r2SCAN+rVV10 gives the PdS (101)/CdTe (110) interface a work of separation of 1.05 J/m², a shortest distance across of 2.53 Å and an interface dipole of 0.354 eV.

r²SCAN gives the (10-13) surface of Pt3In2Sn [P6/mmm] a surface energy of 0.94 J/m².

r2SCAN+rVV10 with HSE06 band edges gives ScPO₄ (100) on HfSiO₄ (100) a valence offset (film less substrate) of 0.0761 eV and a conduction offset (film less substrate) of -0.505 eV.

r2SCAN+rVV10 with HSE06 band edges predicts that hexagonal BN (0001) on BaMg₂Sb₂ (0001) has a valence offset (film less substrate) of -3.01 eV and a conduction offset (film less substrate) of 1.34 eV.

r2SCAN+rVV10 gives the CaTiO₃ (010)/Gd₃NbO₇ (010) interface a work of separation of 1.58 J/m², a shortest distance across of 1.79 Å and an interface dipole of 0.199 eV.

r²SCAN predicts that HfNF [No. 74] has a density of 7.78 g/cm³, an energy above competing phases of 334 meV/atom and a cohesive energy of 6.55 eV/atom.

r2SCAN+rVV10 predicts that the Ni₃B (011)/cubic C (100) interface, fit 2 has a shortest distance across of 1.62 Å and an interface dipole of -0.866 eV.

r2SCAN+rVV10 gives the trigonal La₂O₃ (011̄1)/BiGaO₃ (001) interface a work of separation of 1.10 J/m², a shortest distance across of 1.87 Å and an interface dipole of -1.75 eV.

r2SCAN+rVV10 with HSE06 band edges predicts that P4/nmm BiOCl(001) on Fd-3m Ge(100) has a valence offset (film less substrate) of -3.66 eV and a conduction offset (film less substrate) of -0.973 eV.

r²SCAN gives W₂Ni₃P [No. 194] a bulk modulus of 295 GPa.

r2SCAN+rVV10 with HSE06 band edges gives PrSF (001) on NdSF (001) (remark: 4f levels left out) a valence offset (film less substrate) of -0.123 eV and a conduction offset (film less substrate) of -0.0994 eV.

r2SCAN+rVV10 gives the Pd (111)/TiIr₃ (111) interface a work of separation of 4.84 J/m², a shortest distance across of 2.71 Å and a contact potential of 0.257 eV.